Calculated properties

NiSbAs in Pmn21 was studied in DFT-r2SCAN, where its net magnetic moment equals 0.00 μB per atom.

Cs2AgAuCl6 in I4/mcm was studied in r2SCAN+rVV10, where its net magnetic moment equals 0.00 μB per atom.

LiTi5Ga3 in P63/mcm was studied in DFT-r2SCAN, where its net magnetic moment equals 0.00 μB per atom.

Mg6BiSb3 in P3m1 was studied in r2SCAN+rVV10, where its net magnetic moment equals 0.00 μB per atom.

Within HSE06+D3, NO2Br in Pnma is found to have a net magnetic moment of 0.00 μB per atom.

Within r2SCAN+D4, C2N4TeS in Pc is found to have a net magnetic moment of 0.00 μB per atom.

shandite-type Ni3Tl2S2 was studied in r2SCAN+rVV10 (remark: the magnetic order is undecided), where its net magnetic moment equals 0.06 μB per atom.

hafnium zirconate (HfZrO4) in Pc was studied in DFT-r2SCAN, where its net magnetic moment equals 0.00 μB per atom.

Within DFT-r2SCAN, Fe2MnSb in Fm-3m is found to have a net magnetic moment of 0.00 μB per atom.

dipotassium hexachlorotungstate (K2WCl6) in I4/m was studied in r2SCAN+rVV10, where its net magnetic moment equals 0.00 μB per atom.

Within DFT-r2SCAN, Cu10Te4S13 in I-42m is found to have a net magnetic moment of 0.00 μB per atom.

Within DFT-r2SCAN, KLi2Bi in Pmmn is found to have a net magnetic moment of 0.00 μB per atom.

Within DFT-r2SCAN, MgFe6P4 in P-6m2 is found to have a net magnetic moment of 0.02 μB per atom.

Within r2SCAN+U+rVV10, Tl2NiCoCl6 in P21/c is found to have a net magnetic moment of 0.00 μB per atom.

Within r2SCAN+U, MnCrO3(OH) in Cc is found to have a net magnetic moment of 0.86 μB per atom.

BiSnBr2 in P21/m was studied in r2SCAN+rVV10, where its net magnetic moment equals 0.00 μB per atom.

Within DFT-r2SCAN, Hf3TeS5 in P3m1 is found to have a net magnetic moment of 0.00 μB per atom.

Within r2SCAN+D4, AlH2(BH4) in Pban is found to have a net magnetic moment of 0.00 μB per atom.

Within DFT-PBE, Li2PbGeS4 in I-42m is found to have a net magnetic moment of 0.00 μB per atom.

Within DFT-PBE, Y2Ta7Ru3B8 in Pmmm is found to have a net magnetic moment of 0.00 μB per atom.

Within DFT-r2SCAN, BaSrCd(CN)6 in P1 is found to have a net magnetic moment of 0.00 μB per atom.

iron dioxide (FeO2) in C2 was studied in r2SCAN+U, where its net magnetic moment equals 0.00 μB per atom.

Na4PtO4 in C2/m was studied in DFT-r2SCAN, where its net magnetic moment equals 0.00 μB per atom.

Ba3BeO3Te in R-3c was studied in DFT-PBE, where its net magnetic moment equals 0.00 μB per atom.